Computed values

DFT (PBE) gives Te substituting for I in wurtzite CuI (space group P63mc) (1 in 18) (remark: doubtful) a mean distance from the doped site to its 4 nearest neighbours of 2.510 Å.

DFT (PBE) predicts that a Ga(Cd) center (site 1 of 2) in ordered Cd0.4Zn0.6S (space group Cm) (1/6 substitution) (remark: doubtful) has a mean distance from the doped site to its 4 nearest neighbours of 2.458 Å.

DFT (PBEsol) predicts that a Ge(Sn) center in ordered Sn0.5Si0.5O2 (space group P2_1) (1/6 substitution) (remark: doubtful) has a mean distance from the doped site to its 4 nearest neighbours of 1.739 Å.

DFT (PBE) gives a Si(Ga) center in GaCuPCl (space group I2_12_12_1) (25% Si doping) a mean distance from the doped site to its 4 nearest neighbours of 2.173 Å and a change in volume per atom of 6.604 %.

DFT (PBE) predicts that a Ga(Si) center (site 7 of 13) in ordered Ge0.1875Si0.8125 (space group Pm) (7.69% Ga doping) (remark: doubtful) has a mean distance from the doped site to its 4 nearest neighbours of 2.444 Å.

DFT (PBEsol) predicts that a Ga(Si) center in Hf3Si3N8 (space group R3) (1/6 substitution) has a mean distance from the doped site to its 4 nearest neighbours of 2.001 Å and a change in volume per atom of -1.938 %.

DFT (PBEsol) gives a Pb(Ga) center (site 1 of 2) in ordered Ga0.5Al0.5N (space group P3m1) (25% Pb doping) (remark: doubtful) a mean distance from the doped site to its 4 nearest neighbours of 2.285 Å.

DFT (PBEsol) gives a Ga(Si) center in 2H-elemental silicon (2.78% Ga doping) (remark: doubtful) a mean distance from the doped site to its 4 nearest neighbours of 2.398 Å.

DFT (PBEsol) predicts that a H(C) center in Si4GeC3 (space group P-43m) (1/12 substitution) has a mean distance from the doped site to its 4 nearest neighbours of 2.231 Å and a change in volume per atom of -0.408 %.

r2SCAN+D3(BJ) gives Al substituting for Sn (site 2 of 3) in MgSnO2 (space group Pm) (1 in 6) a mean distance from the doped site to its 4 nearest neighbours of 1.858 Å and a change in volume per atom of -12.23 %.

DFT (PBE) gives a Ca(Ag) center in ZrAg2SrTe4 (space group Cmm2) (1/8 substitution) a mean distance from the doped site to its 4 nearest neighbours of 3.145 Å and a change in volume per atom of -1.820 %.